Calculated properties

Calculations on the first intermediate in the aqueous cleavage of the Si-N bond of Si(NH2)3-NHSi(OH)3 (a cluster model of silicon nitride) by HF with H3O⁺ (3 further explicit waters, etchant at 1 mol/L, its parts already together, associative path; at this point: adduct) with ωB97M-V/SMD//B3LYP-D4 yield a Si–N(leaving group) Wiberg bond index of 0.77, an IAO charge on the central Si atom of 1.80 e, an IAO charge on the leaving N of -1.21 e and a bond order (Wiberg) of the new Si–F linkage of 0.58.
Calculations on the fourth transition state in the aqueous cleavage of the Si-N bond of SiF2-NH in the ring SiF2NH(SiH2NH)2 (a cluster model of silicon nitride) by acid hydrolysis with H3O⁺ (3 further explicit waters, etchant at 1 mol/L, associative path; at this point: H transfer) with ωB97M-V/SMD//B3LYP-D4 yield a Si–N(leaving group) Wiberg bond index of 0.62, an IAO charge on the central Si atom of 1.93 e and an IAO charge on the leaving N of -1.09 e.